We ran rev-vdW-DF2//r²SCAN+rVV10 on tricarbonyl(trimethylenemethane)ruthenium adsorbed on a full inhibitor layer of (dimethylamino)dimethyl(3,3,3-trifluoropropyl)silane (bound by SiMe2(C2H4CF3)(NMe2) + H* → SiC5H10F3* + C2H7N; 0.7 per nm²) on SiOCH model surface of methylated a-SiO2 (2.8 Si-CH3/nm², 1.4 OH/nm²) (lateral cell area: 1.45 nm²) (remark: not checked against measurements; one patch of a glass that a learned potential made; the slab may have a lower form) and found that its adsorption energy for molecular (undissociated) adsorption, negative if favorable is -0.53 eV.

When MoCl5 adsorbed on a full inhibitor layer of (dimethylamino)trimethylsilane (bound by SiMe3(NMe2) → SiC5H14N* + ½ H2; 1.8 per nm²), less one molecule per cell, on bare platinum(111) (lateral cell area: 1.67 nm²) is calculated with rev-vdW-DF2//r²SCAN+rVV10 (remark: not checked against measurements; its electronic state is in doubt), the adsorption energy for molecular (undissociated) adsorption, negative if favorable is -3.01 eV.

When bis(ethylcyclopentadienyl)ruthenium adsorbed on a full inhibitor layer of chlorotrimethylsilane (bound by SiMe3Cl → SiC3H8Cl* + ½ H2; 1.9 per nm²) on bare ruthenium(0001) (lateral cell area: 1.57 nm²) is calculated with optB88-vdW//r²SCAN+rVV10 (remark: not checked against measurements), the adsorption energy for molecular (undissociated) adsorption, negative if favorable is -1.13 eV.

When MoCl5 adsorbed on a full inhibitor layer of benzoic acid (bound by PhCOOH + NH2* → C7H5O2* + NH3; 4.3 per nm²), less one molecule per cell, on amorphous Si3N4 with 4.3 NH2 and 4.3 NH per 100 Å² of surface (lateral cell area: 1.16 nm²) is calculated with r²SCAN+rVV10 (remark: not checked against measurements; one patch of a glass that a learned potential made; the slab has a lower form), the adsorption energy for molecular (undissociated) adsorption, negative if favorable is -0.68 eV.

We ran HSE06-D3(BJ)//r²SCAN+rVV10 on aniline adsorbed on amorphous Al2O3 surface with 7.2 F atoms per nm² (lateral cell area: 1.11 nm²) (remark: not checked against measurements; includes a rearrangement of the surface; one patch of a glass that a learned potential made; the slab has a lower form) and found that its adsorption energy for molecular (undissociated) adsorption, negative if favorable is -2.12 eV.

We ran rev-vdW-DF2//r²SCAN+rVV10 on tetrakis(dimethylamido)hafnium adsorbed on a full inhibitor layer of N,N-dimethylaniline (bound by PhNMe2 → C8H10N* + ½ H2; 2.0 per nm²) on bare tungsten(110) (lateral cell area: 1.48 nm²) (remark: not checked against measurements) and found that its adsorption energy for molecular (undissociated) adsorption, negative if favorable is -0.76 eV.

When SiH3(NSi2H6) adsorbed on bare copper(111) (lateral cell area: 0.88 nm²) is calculated with r²SCAN+rVV10, the adsorption energy for molecular (undissociated) adsorption, negative if favorable is -1.33 eV.

We ran r²SCAN+rVV10 on tetrakis(dimethylamido)hafnium adsorbed on a full inhibitor layer of acetic acid (bound by AcOH + OH* → C2H3O2* + H2O; 3.8 per nm²), less one molecule per cell, on amorphous RuO2 film on Ru(0001) bearing 3.8 OH/nm² (model of the native oxide on Ru) (lateral cell area: 1.57 nm²) (remark: not checked against measurements; a better pose may have been missed; one patch of a glass that a learned potential made; the reference layer relaxed to a lower form) and found that its adsorption energy for molecular (undissociated) adsorption, negative if favorable is -1.11 eV.

We ran optB88-vdW//r²SCAN+rVV10 on MoO2Cl2 adsorbed on monoclinic HfO2(-111) hydroxylated to 2.3 OH/nm² at terminal sites and 2.3 OH/nm² at bridging sites (lateral cell area: 1.31 nm²) (remark: not checked against measurements) and found that its adsorption energy for molecular (undissociated) adsorption, negative if favorable is -2.06 eV.

We ran optB88-vdW//r²SCAN+rVV10 on tetrakis(dimethylamido)hafnium adsorbed on a full inhibitor layer of butanal (bound by butanal → C4H7O* + ½ H2; 5.6 per nm²), less one molecule per cell, on bare TiN(100) (1.78 nm² cell) (remark: not checked against measurements) and found that its adsorption energy for molecular (undissociated) adsorption, negative if favorable is -1.04 eV.

When tricarbonyl(trimethylenemethane)ruthenium adsorbed on a full inhibitor layer of acetic acid (bound by AcOH + OH* → C2H3O2* + H2O; 5.7 per nm²), less one molecule per cell, on native cobalt oxide, modelled as wurtzite CoO(0001) with 5.7 bridging OH/nm² (lateral cell area: 1.40 nm²) is calculated with r²SCAN+rVV10 (remark: not checked against measurements), the adsorption energy for molecular (undissociated) adsorption, negative if favorable is -0.72 eV.

When MoO2Cl2 adsorbed on a full inhibitor layer of pyrrole (bound by pyrrole → C4H4N* + ½ H2; 4.6 per nm²) on bare molybdenum(110) (lateral cell area: 1.54 nm²) is calculated with optB88-vdW//r²SCAN+rVV10 (remark: not checked against measurements; the adsorbed precursor is ionized, so this holds only at about one per cell), the adsorption energy for molecular (undissociated) adsorption, negative if favorable is -0.87 eV.